We ran PBEsol on Tl3VSeS3 in R3m, No. 160 and found that its hole effective mass mh* harmonically averaged over directions is 0.789 m₀ and its Tl3VSe4–Tl3VS4 mixing energy (I-43m endmembers as reference) is -1.297 meV atom⁻¹.
When Ga3Al2P5 in Cm, No. 8 is calculated with PBE+D3(BJ), the hole effective mass mh* harmonically averaged over directions is 0.265 m₀.
When a two-dimensional structure of lead monoxide in Pmn2_1, No. 31 (1 layer) is calculated with PBE+D3(BJ), the hole effective mass mh* harmonically averaged over directions is 0.599 m₀.
When Sc8AlInN10 in P-1, No. 2 is calculated with r2SCAN, the hole effective mass mh* harmonically averaged over directions is 0.485 m₀.